compound  symmetry  method  remark  result
In₄GaP₅  I4̄  mTASK  -  hole eff. mass (directional harmonic avg.) 0.216 mₑ
MgAl₂Se₄  P4̄2m  r2SCAN+D4  doubtful  hole eff. mass (directional harmonic avg.) 0.868 mₑ
MgCd₂HgTe₄  Pm  DFT (PBEsol)  -  hole eff. mass (directional harmonic avg.) 0.143 mₑ; isotropic shear modulus μ (Hill approximation) 13.37 GPa; Hill Young's modulus E_H 36.09 GPa; VRH Poisson's ratio 0.350; longitudinal sound velocity v_l (polycrystalline) 3.143 km/s
MgCd₃Se₂Te₂  Cmm2  DFT (r2SCAN)  -  hole eff. mass (directional harmonic avg.) 0.304 mₑ
Ga4Al4TeSe7  P3m1  r2SCAN+D3(BJ)  -  hole eff. mass (directional harmonic avg.) 0.285 mₑ
InGaS₃  P2₁/m  DFT-LDA  doubtful  hole eff. mass (directional harmonic avg.) 0.714 mₑ
NaLi₂TaO₄  C2/m  BLYP  doubtful  hole eff. mass (directional harmonic avg.) 1.273 mₑ
HgAsOSe  C2  WC  -  hole eff. mass (directional harmonic avg.) 0.740 mₑ
HgN2  C2/m  DFT-LDA  -  hole eff. mass (directional harmonic avg.) 0.480 mₑ
YPSe₄  P1̄  r2SCAN+rVV10  doubtful  hole eff. mass (directional harmonic avg.) 1.158 mₑ
Rb₂ScCl₅  P4/mmm  SCAN+rVV10  doubtful  hole eff. mass (directional harmonic avg.) 1.451 mₑ
BaMnWO₆  P312  PBEsol+U+SOC  doubtful  hole eff. mass (directional harmonic avg.) 2.641 mₑ
Ca3LaY3O9  R3  DFT (PBEsol)  doubtful  hole eff. mass (directional harmonic avg.) 2.173 mₑ
CsNaS  P6̄m2  vdW-DF-cx  -  hole eff. mass (directional harmonic avg.) 0.760 mₑ
KRhTe₂  P3̄m1  DFT (r2SCAN)  -  hole eff. mass (directional harmonic avg.) 0.651 mₑ
CaTiV₂O₈  I4̄m2  DFT (PBEsol)  -  hole eff. mass (directional harmonic avg.) 5.723 mₑ; isotropic shear modulus μ (Hill approximation) 40.97 GPa; Hill Young's modulus E_H 112.4 GPa; elastic stiffness c11 241.9 GPa; elastic stiffness c12 70.62 GPa
NaY₂AgSe₄  P2/m  WC  doubtful  hole eff. mass (directional harmonic avg.) 0.382 mₑ
AgAlSe₂O₈  C2/m  DFT (PBEsol)  doubtful  hole eff. mass (directional harmonic avg.) 4.868 mₑ
Sr2ZnO3  Immm  DFT-LDA  -  hole eff. mass (directional harmonic avg.) 1.491 mₑ; isotropic shear modulus μ (Hill approximation) 60.64 GPa; Hill Young's modulus E_H 154.9 GPa; VRH Poisson's ratio 0.277; longitudinal sound velocity v_l (polycrystalline) 5.916 km/s
KNa₂YCl₆  R3  DFT-LDA  doubtful  hole eff. mass (directional harmonic avg.) 5.463 mₑ
SrZnB₂O₅  C2  MVS  doubtful  hole eff. mass (directional harmonic avg.) 2.630 mₑ
Ir₄As₄Te₃Se  R3  DFT-LDA  -  hole eff. mass (directional harmonic avg.) 0.346 mₑ
Cs2Li2ZrSe4  C222  r2SCAN+D3(BJ)-ATM  -  hole eff. mass (directional harmonic avg.) 1.112 mₑ
SrPb₄Se₅  Immm  DFT (PBEsol)  -  hole eff. mass (directional harmonic avg.) 0.177 mₑ; isotropic shear modulus μ (Hill approximation) 28.21 GPa; Hill Young's modulus E_H 71.68 GPa; VRH Poisson's ratio 0.271; longitudinal sound velocity v_l (polycrystalline) 3.440 km/s; transverse acoustic velocity v_T in polycrystalline form 1.930 km/s